First-principles data

crystal & case & functional & remark & result \\
\hline
hydrogenated amorphous silicon, with 10% H (modelled as H12Si108) & one HCl molecule, at one cell's bottleneck, in a ring of 11 Si atoms, centred 1.25 Å from the nearest atom of the undisturbed glass, closest contact H to H 1.99 Å & PBE0-D3(BJ) on r²SCAN+rVV10 geometries & not checked against measurements; a learned potential made the glass; for the intact gas, which may also react with the glass & barrier to permeation (highest point of the easiest path through the glass, relative to the free gas) 2.59 eV; barrier to diffusion (highest point of the easiest path through the glass, relative to the lowest site) 2.41 eV \\
a-Ga₂O₃ & one H2 molecule, at one cell's bottleneck, in a ring of 5 Ga and 5 O atoms, centred 1.68 Å from the nearest atom of the undisturbed glass, closest contact H to O 1.93 Å & PBE0-D3(BJ) on r²SCAN+rVV10 geometries & not checked against measurements; a learned potential made the glass; bonds of the glass change; for the intact gas, which may also react with the glass & barrier to permeation (highest point of the easiest path through the glass, relative to the free gas) 1.97 eV; barrier to diffusion (highest point of the easiest path through the glass, relative to the lowest site) 1.94 eV \\
a-Si₄O₅N₂ & one N2 molecule, at one cell's bottleneck, in a ring of 7 Si, 3 N and 4 O atoms, centred 2.13 Å from the nearest atom of the undisturbed glass, closest contact N to O 2.53 Å & r²SCAN on r²SCAN+rVV10 geometries & not checked against measurements; a learned potential made the glass & barrier to permeation (highest point of the easiest path through the glass, relative to the free gas) 1.43 eV; barrier to diffusion (highest point of the easiest path through the glass, relative to the lowest site) 1.25 eV \\
amorphous silicon oxycarbide with 9% C and no H (modelled as Si42C10O64) & one NH3 molecule, at one cell's bottleneck, in a ring of 9 Si and 9 O atoms, centred 2.38 Å from the nearest atom of the undisturbed glass, closest contact H to O 2.22 Å & rev-vdW-DF2 on r²SCAN+rVV10 geometries & not checked against measurements; the glass is a bond-switching model; for the intact gas, which may also react with the glass & barrier to permeation (highest point of the easiest path through the glass, relative to the free gas) 0.42 eV; barrier to diffusion (highest point of the easiest path through the glass, relative to the lowest site) 1.66 eV \\
a-Si₃N₄ & one Ar atom, at one cell's bottleneck, in a ring of 6 Si and 6 N atoms, centred 1.3 Å from the nearest atom of the undisturbed glass, closest contact Ar to Si 2.24 Å & rev-vdW-DF2 on r²SCAN+rVV10 geometries & not checked against measurements; a learned potential made the glass; bonds of the glass change; a lower path may be missing & barrier to permeation (highest point of the easiest path through the glass, relative to the free gas) 7.70 eV; barrier to diffusion (highest point of the easiest path through the glass, relative to the lowest site) 5.31 eV \\
a-Si₂N₂O & one Kr atom, at one cell's bottleneck, in a ring of 5 Si, 4 N and 1 O atoms, centred 2.04 Å from the nearest atom of the undisturbed glass, closest contact Kr to Si 2.46 Å & r²SCAN on r²SCAN+rVV10 geometries & not checked against measurements; a learned potential made the glass & barrier to permeation (highest point of the easiest path through the glass, relative to the free gas) 6.95 eV; barrier to diffusion (highest point of the easiest path through the glass, relative to the lowest site) 5.61 eV \\
fluorine-doped silicate glass (SiOF) with 7 at% F (Si₃₆F₈O₆₈ supercell) & one triplet O2 molecule, at one cell's bottleneck, in a ring of 7 Si and 7 O atoms, centred 2.06 Å from the nearest atom of the undisturbed glass, closest contact O to O 2.57 Å & rev-vdW-DF2 on r²SCAN+rVV10 geometries & not checked against measurements; the glass is a bond-switching model; the search can miss sites where the gas takes an electron or reacts & barrier to permeation (highest point of the easiest path through the glass, relative to the free gas) 0.49 eV; barrier to diffusion (highest point of the easiest path through the glass, relative to the lowest site) 0.76 eV \\
amorphous SiC:H with a hydrogen content of 42 at.% (simulation cell Si₄₀C₄₄H₆₀) & one HF molecule, at one cell's bottleneck, centred 1.68 Å from the nearest atom of the undisturbed glass, closest contact H to H 1.30 Å & r²SCAN+rVV10 & not checked against measurements; the glass is a bond-switching model & barrier to permeation (highest point of the easiest path through the glass, relative to the free gas) 0.30 eV; barrier to diffusion (highest point of the easiest path through the glass, relative to the lowest site) 0.76 eV; zero-point correction to the barrier to permeation 0.05 eV \\